Task: estimate the r²SCAN+rVV10 result for B2NP (P-6m2, #187) (at a pressure of 4.5 GPa).
Answer: ΔV/V -10.29 %

Q: What does GGA-PBE give for In2GaAlS6 (P-6m2) (at 2 GPa)?
A: The ΔV/V is -2.507 %.

Q: What does rVV10 give for Ga2NP (P-3m1, #164) (at a pressure of 1.5 GPa)?
A: The ΔV/V is -4.098 %.

Q: What does r²SCAN give for MgAl2CGe (P3m1, #156) (at a pressure of 3 GPa)?
A: The ΔV/V is -3.140 %.

Task: estimate the r²SCAN+rVV10 result for h-BN (P6_3/mmc, #194) (at a pressure of 3 GPa).
Answer: ΔV/V -5.764 %

Q: What does GGA-PBEsol give for InAl2F9 (P4/mmm, #123) (at a pressure of 3 GPa)?
A: The ΔV/V is -2.507 %.

Q: What does r²SCAN+D3(BJ) give for Ga2TeSe (P3m1, #156) (at a pressure of 6 GPa)?
A: The ΔV/V is -12.69 %.

Task: estimate the GGA-PBE result for eskolaite (Cr2O3) (at a pressure of 7.5 GPa).
Answer: ΔV/V -3.309 %

Q: What does GGA-PBE give for ScNbO4 (P-4m2, #115) (at a pressure of 6 GPa)?
A: The ΔV/V is -3.389 %.

Q: What does GGA-PBEsol give for TiSi2C2Sn (P3m1, #156) (at a pressure of 4 GPa)?
A: The ΔV/V is -2.623 %.

Q: What does DFT-LDA give for CdAuSb (P4/nmm, #129) (at a pressure of 3 GPa)?
A: The ΔV/V is -3.626 %.

Task: estimate the GGA-PBE result for Cd3HgZn2Te6 (P3m1, #156) (at a pressure of 6 GPa).
Answer: ΔV/V -11.45 %

Q: What does GGA-PBEsol give for CsRbSr2I6 (P4/mmm, #123) (at a pressure of 4 GPa)?
A: The ΔV/V is -16.28 %.

Task: estimate the r²SCAN result for Sn7Ge2Si7 (P3m1) (at 4 GPa).
Answer: ΔV/V -5.601 %

Q: What does GGA-PBE give for Cd2SnSe2Te (P3m1, #156) (at a pressure of 6 GPa)?
A: The ΔV/V is -8.898 %.

Q: What does GGA-PBEsol give for RhCo (R-3m, #166) (at a pressure of 4 GPa)?
A: The ΔV/V is -1.687 %.

Q: What does PBE+D3(BJ) give for matlockite-type BiOCl (at a pressure of 6 GPa)?
A: The ΔV/V is -7.549 %.

Task: estimate the GGA-PBEsol result for AlVO4 (P-42_1m, #113) (at a pressure of 12 GPa).
Answer: ΔV/V -6.154 %

Task: estimate the PBE+D3(BJ) result for LiYZn6P5 (I4mm, #107) (at a pressure of 1 GPa).
Answer: ΔV/V -1.982 %

Q: What does DFT-LDA give for Cd2SeTe (P3m1) (at 8 GPa)?
A: The ΔV/V is -11.24 %.

Task: estimate the GGA-PBE result for PtNi5Al2 (R-3m, #166) (at a pressure of 6 GPa).
Answer: ΔV/V -2.984 %

Task: estimate the GGA-PBEsol result for GdCoAgB2 (I-4m2, #119) (at a pressure of 8 GPa).
Answer: ΔV/V -4.327 %

Task: estimate the r²SCAN result for HfSnSe4 (P4/mmm) (at 1 GPa).
Answer: ΔV/V -1.445 %

Q: What does DFT-LDA give for In2GaAlO6 (P-6m2, #187) (at a pressure of 2 GPa)?
A: The ΔV/V is -0.941 %.